At the r2SCAN+SOC level, rocksalt ScN (#225) shows an isotropic Poisson ratio (VRH) of 0.189, a vL (polycrystal) of 10.15 km/s, a vt (polycrystal) of 6.286 km/s and a Debye temperature from elastic wave velocities of 915.7 K. As measured, it has a Debye temperature of 721 K.
According to PET-OMat-S+D3(BJ) (machine-learned potential), YScO3 (#194) has a V/N of 13.5 Å^3/atom.
At the PBE+U level, Mg4GdZn2Al6 (#71) shows a lattice parameter along the a axis of 5.909 angstrom, a b-axis lattice constant of 9.014 angstrom and a c-axis lattice parameter of 9.675 angstrom.
According to HSE06@PBE, Li2Zn2PAs (#160) ((0001) in-plane biaxial strain of +3.6%, no out-of-plane cell relaxation) has a calculated min. direct gap of 1.259 eV.
According to HSE06, Cs2PbGeI6 (Fm-3m) has a calculated energy gap of 1.19 eV.
According to PET-OMat-S (machine-learned potential), PtGeSTe (R3m) has a minimum optical phonon frequency ω_min at the Γ point (imaginary modes negative) of 76.29 cm^-1.
At the PBEsol level, Pb2ZrTiO6 (P4mm) shows a lattice parameter along the a axis of 3.990 angstrom, a c-axis lattice parameter of 8.435 angstrom, a crystal density of 8.033 g/cm³, a mean nearest-neighbor separation of 2.062 angstrom, a shortest bond length from Pb to its first coordination sphere of 2.494 angstrom and a maximum first-shell bond length around lead of 2.535 angstrom.
At the PBEsol level, MnCo4 (#166) (remark: doubtful) shows a crystal density of 9.490 g/cm³, a mean nearest-neighbor separation of 2.419 angstrom, a lattice parameter along the a axis of 2.432 angstrom, a c-axis lattice parameter of 29.78 angstrom and a mean Co-site bond distance (CN = 12) of 2.435 angstrom.
According to PBE+U, FeNiTi2O6 (#146) has a lattice parameter along the a axis of 5.123 angstrom and a c-axis lattice parameter of 14.03 angstrom.
According to r2SCAN, B2NAs (P-4m2) (+1% biaxial strain in the (110) plane, other dimensions held) has a mean nearest-neighbor separation of 1.796 angstrom, a shortest bond length from As to its first coordination sphere of 1.988 angstrom and a maximum first-shell bond length around arsenic of 1.988 angstrom.
According to LDA, VSnSe4 (P-3m1) (-0.75% uniaxial strain along [11-20]) has a magnetization M of 0.18 μ_B/atom.
At the r2SCAN+rVV10 level, Hf3NbSi8 (C222) shows a near-Fermi-level density of states (DOS, window half-width ≈ 0.4 eV) of 0.227 states/eV per atom.
At the MACE-MPA-0 (machine-learned potential) level, Mo6MnSe8 (#148) shows a V/N of 20.3 Å^3/atom.
At the PBEsol level, NbP (#109) (P = 2 GPa) shows a minimum optical phonon frequency ω_min at the Γ point (imaginary modes negative) of 187.6 cm^-1.
According to AM05, rutile-type RuO2 has a near-Fermi-level density of states (DOS, window half-width ≈ 0.2 eV) of 0.565 states/eV per atom.
According to HSE06, Mg6SiO8 (#186) has a calculated min. direct gap of 1.880 eV.
At the LDA level, NaCl-type CsF ((001) in-plane biaxial strain of +4.5%, no out-of-plane cell relaxation) shows a calculated energy gap of 4.79 eV. Experimentally, unstrained CsF (rock salt, Fm-3m) has a band gap of 9.8 eV (mostly low-temperature values).
According to rVV10, AgNO2 (Imm2) (-1.2% uniaxial strain along [100]) has an effective mass of electrons of 1.68 m₀.
According to LDA, ordered Si0.5Ge0.5 (#166) has a bulk modulus of 86 GPa.
According to PBE, VNb3N4 (#166) (P = 16 GPa) has a lattice parameter along the a axis of 3.028 angstrom, a c-axis lattice parameter of 29.68 angstrom, a crystal density of 8.153 g/cm³, a mean nearest-neighbor separation of 2.129 angstrom, a shortest bond length from V to its first coordination sphere of 2.069 angstrom and a maximum first-shell bond length around vanadium of 2.069 angstrom.
At the HSEsol level, VCuBr2F (P2/m) shows a maximum local spin moment of 2.676 μ_B.
At the PBE level, Pb3HgVP4 (P-43m) (at 4 GPa) shows a calculated energy gap of 0.00 eV.
According to PBEsol, NbTaC2 (R-3m) (on the lattice of HfTaC2) has a mean nearest-neighbor separation of 2.252 angstrom and a mean Nb-site bond distance (CN = 6) of 2.271 angstrom.
At the PBEsol level, ZnMnSSe (#160) (remark: not the ground state) shows a crystal density of 5.553 g/cm³, a mean nearest-neighbor separation of 2.562 angstrom, a lattice parameter along the a axis of 3.644 angstrom, a c-axis lattice parameter of 18.05 angstrom and a mean Zn-site bond distance (CN = 6) of 2.582 angstrom.